DFT results

La6AsP4 (space group Cmcm)
functional: r2SCAN+rVV10
magnetic moment: 0.00 μ_B/atom

Ti3V2O9 (space group C2/c)
functional: r2SCAN+SOC
magnetocrystalline anisotropy energy per unit volume: 0.12 MJ/m³
MAE: 0.055 meV per magnetic atom

chromium nitride (space group I4/m)
functional: r2SCAN+SOC
orbital moment of Cr for a-axis magnetisation: -0.011 μ_B

LaRh2IrAl4 (space group R-3m), 193Ir Mössbauer spectrum
functional: DFT (r2SCAN)
nuclear quadrupole splitting of Ir: -0.45 mm/s
electric field gradient Vzz at Ir: -2.91 ×10²¹ V/m²
EFG asymmetry (Ir): 0.00

copper indium sulfide (space group R3m)
functional: HSE06+SOC
a-axis Seebeck coefficient αa (undoped, T = 300 K): -24 μV K⁻¹
a-axis Seebeck coefficient αa (undoped, T = 600 K): -3 μV K⁻¹
a-axis Seebeck coefficient αa (undoped, T = 900 K): 8 μV K⁻¹
Seebeck coefficient along c at zero doping and T = 300 K: -136 μV K⁻¹
Seebeck coefficient along c at zero doping and T = 600 K: -147 μV K⁻¹
Seebeck coefficient along c at zero doping and T = 900 K: -148 μV K⁻¹

interface between a-Ti0.8B0.2O1.63N0.18 and 1L-WS2
functional: DFT (r2SCAN)
remark: a learned potential made the glass; this method failed its lab check
insulator density: 2.950 g cm⁻³
electronic dielectric constant of the gate insulator: 4.267

α-copper(I) tetrachloroaluminate
functional: DFT (r2SCAN)
rms atomic displacement of copper per Cartesian direction at 0 K: 0.065 Å
rms atomic displacement of aluminum per Cartesian direction at 0 K: 0.058 Å
rms atomic displacement of chlorine per Cartesian direction at 0 K: 0.066 Å

NbPdAu (space group I4mm)
functional: DFT (r2SCAN)
electric field gradient Vzz at Nb: -0.28 ×10²¹ V/m²
magnitude of CQ(Nb): 2.18 MHz
highest ν_NQR(Nb): 0.363 MHz

aluminum tantalate (space group C2/m), tungsten dopant on a tantalum site (W(Ta)), growth conditions giving the lowest defect formation energy
functional: r2SCAN with HSE06 band edges
E_form at the VBM (q = +1): -3.25 eV
E_form at the VBM (q = 0): 0.84 eV
E_form at the VBM (q = -1): 6.00 eV

dichloroquinacridone (space group P-1)
functional: r2SCAN+rVV10 shifted to the HSE06 gap
direct optical absorption coefficient α at λ = 589 nm: 5.4 per μm
ideal PCE at 0.5 μm absorber thickness (direct transitions only): 19.0 %

RhTiRuSe4 (space group Cm)
functional: DFT (r2SCAN)
average spin moment per Ti atom including induced moments: 0.34 μ_B

Hf2PtZn (space group Amm2)
functional: DFT (r2SCAN)
electric field gradient Vzz at Pt: 30.6 ×10²¹ V/m²
EFG asymmetry (Pt): 0.04